[DFT-r2SCAN] tetragonal LiBe₂GaS₄ (I-42m): density = 2.76 g/cm³, energy above competing phases = 46 meV/atom, cohesive energy = 4.14 eV/atom
[DFT-r2SCAN] LaNiSb3 (I4mm): density = 7.24 g/cm³, energy above competing phases = 243 meV/atom, cohesive energy = 3.73 eV/atom, states at Fermi level = 0.66 per eV per atom
[DFT-PBEsol] Li2Hg3PbBi4 (P4/mmm): density = 10.58 g/cm³, states at Fermi level = 0.35 per eV per atom
[vdW-DF-cx] rhombohedral ScIn₃Br₆ (R-3): density = 4.31 g/cm³
[DFT-r2SCAN] half-Heusler MgCuBi (F-43m): density = 7.66 g/cm³, energy above competing phases = 29 meV/atom, cohesive energy = 2.78 eV/atom, states at Fermi level = 0.15 per eV per atom
[DFT-r2SCAN] L21 ScCu₂In: density = 7.40 g/cm³, energy above competing phases = 9 meV/atom, cohesive energy = 3.91 eV/atom, states at Fermi level = 0.36 per eV per atom
[DFT-r2SCAN] rhombohedral bismuth scandate (R3m): density = 6.83 g/cm³, energy above competing phases = 47 meV/atom, cohesive energy = 5.49 eV/atom
[DFT-r2SCAN] orthorhombic titania (Cmmm): density = 4.05 g/cm³, cohesive energy = 6.74 eV/atom [measured: TiO2 (phase not stated): cohesive energy = 1913 kJ/mol (atomisation enthalpy at 298 K); TiO2 (rutile, P42/mnm): density = 4.24 g/cm³]
[DFT-r2SCAN] rhombohedral CaSi(BO₃)₂ (R-3): density = 3.27 g/cm³, energy above competing phases = 68 meV/atom, cohesive energy = 6.52 eV/atom
[DFT-r2SCAN] hexagonal lithium hydride (P6₃/mmc): density = 0.70 g/cm³, energy above competing phases = 23 meV/atom [measured: LiH (cubic, Fm-3m): density = 0.78 g/cm³ (298 K)]
[DFT-PBE] monoclinic TlGeClF₂ (P2₁/m): density = 4.52 g/cm³, energy above competing phases = 0 meV/atom, cohesive energy = 3.58 eV/atom
[DFT-r2SCAN] LiSH (Ama2): density = 1.41 g/cm³, energy above competing phases = -29 meV/atom, cohesive energy = 3.16 eV/atom [measured: LiSH (P42/mmc): density = 1.38 g/cm³]
[r2SCAN+rVV10] MgBe2Cl6 (C2): density = 2.12 g/cm³, cohesive energy = 3.77 eV/atom
[r2SCAN+rVV10] tetragonal CsRbSe (P4/nmm): density = 3.98 g/cm³, energy above competing phases = 34 meV/atom, cohesive energy = 2.71 eV/atom
[r2SCAN+rVV10] NaCrSe (P4/nmm): density = 4.26 g/cm³, energy above competing phases = 188 meV/atom, cohesive energy = 3.25 eV/atom
[DFT-r2SCAN] tetragonal RuGaAl (I4mm): density = 7.95 g/cm³, energy above competing phases = 27 meV/atom, cohesive energy = 4.82 eV/atom, states at Fermi level = 0.06 per eV per atom
[DFT-r2SCAN] Na2HgF4 (Pnma): density = 5.73 g/cm³, energy above competing phases = 22 meV/atom, cohesive energy = 3.23 eV/atom
[DFT-r2SCAN] CsOH (R3m): density = 3.91 g/cm³, energy above competing phases = 48 meV/atom, cohesive energy = 3.31 eV/atom
[DFT-r2SCAN] orthorhombic Pd₂Au (Pnma): density = 14.40 g/cm³, energy above competing phases = 7 meV/atom, cohesive energy = 3.94 eV/atom, states at Fermi level = 1.01 per eV per atom
[DFT-r2SCAN] CdGa2I2Br6 (P-3): density = 3.39 g/cm³, energy above competing phases = 35 meV/atom, cohesive energy = 2.42 eV/atom
[DFT (LDA)] WReTe2 (Pm): density = 10.22 g/cm³, states at Fermi level = 0.27 per eV per atom
[DFT-PBEsol] tetragonal Li₃Cu₂P₂ (P-4m2): density = 4.01 g/cm³, states at Fermi level = 0.28 per eV per atom
[DFT-r2SCAN] trigonal ThAuGe (P3m1): density = 12.07 g/cm³, energy above competing phases = -91 meV/atom, cohesive energy = 5.24 eV/atom, states at Fermi level = 0.59 per eV per atom
[r2SCAN+rVV10] Rb2MgSiS4 (C2): density = 2.61 g/cm³, energy above competing phases = 31 meV/atom, cohesive energy = 3.96 eV/atom
[DFT-r2SCAN] monoclinic Al₆B₁₉O₃₀N₅ (Cm): density = 3.29 g/cm³, energy above competing phases = 42 meV/atom, cohesive energy = 6.66 eV/atom
[DFT-r2SCAN] tetragonal CaRh₂Si₂ (I4/mmm): density = 6.04 g/cm³, energy above competing phases = -115 meV/atom, cohesive energy = 5.51 eV/atom, states at Fermi level = 0.28 per eV per atom
[DFT-r2SCAN] orthorhombic Tl₂TiO₃ (Cmcm): density = 8.22 g/cm³, energy above competing phases = 76 meV/atom, cohesive energy = 4.90 eV/atom
[r2SCAN+rVV10] YRuB2 (Pnma): density = 7.11 g/cm³, energy above competing phases = -8 meV/atom, cohesive energy = 6.57 eV/atom, states at Fermi level = 0.62 per eV per atom
[DFT-r2SCAN] monoclinic Sr₃Sn₂N₂ (P2₁/m): density = 4.99 g/cm³, energy above competing phases = 22 meV/atom, cohesive energy = 3.78 eV/atom, states at Fermi level = 0.19 per eV per atom
[DFT-PBEsol] tetragonal CuGe₂P₂ (I-4): density = 4.64 g/cm³, states at Fermi level = 0.48 per eV per atom
[DFT-PBEsol] cubic Ti₂MoTc (Fm-3m): density = 8.11 g/cm³, states at Fermi level = 1.34 per eV per atom
[DFT-PBEsol] hexagonal NbAl₂B₆ (P6/mmm): density = 4.50 g/cm³, states at Fermi level = 0.14 per eV per atom